r2SCAN meta-GGA run on β-WP₂ finished: longest distance from W to its first shell of neighbours = 2.507 Å